LAK gives ordered Ta₅Ge₁.₅Si₁.₅ in Fmm2 an electronic density of states near the Fermi level (within about 0.4 eV) of 0.439 states/eV per atom. r2SCAN gives CoK₂Se₂ in Ibam (non-spin-polarized) an electronic density of states near the Fermi level (within about 0.4 eV) of 0.806 states/eV per atom. r2SCAN gives V3S4 in P63/m (+0.8% uniaxial strain along [11-20]) an electronic density of states near the Fermi level (within about 0.4 eV) of 0.504 states/eV per atom, a strain energy of 0.364 meV atom⁻¹ and a stress along the uniaxial loading direction (positive for tension) of 0.871 GPa. SCAN gives ordered SnW₀.₅Mo₀.₅Se₄ in Imm2 (uniaxial ε_[001] = +2.4%, ε_⊥ = 0) an electronic density of states near the Fermi level (within about 0.4 eV) of 0.189 states/eV per atom.